Calculated properties

Li2ZnGeO4 (Pc), N substituting for O (site 3 of 4), 12.5% N by GGA-PBE => cell spin magnetic moment 1 μ_B, max. atomic spin moment m_s 0.277 μ_B
ferroelectric lithium niobate (R3c), Cl_O, 1 in 24 by GGA-PBEsol (remark: doubtful) => cell spin magnetic moment 0.136 μ_B, max. atomic spin moment m_s 0.024 μ_B
wurtzite AlN (P63mc), neutral Al vacancy, 36-atom cell by GGA-PBE => cell spin magnetic moment 3.001 μ_B, max. atomic spin moment m_s 0.417 μ_B
disilicon dinitride oxide (Si2N2O) (Cmc2_1), neutral V_N, 30-atom cell by PBE+D3 => cell spin magnetic moment 1 μ_B, max. atomic spin moment m_s 0.144 μ_B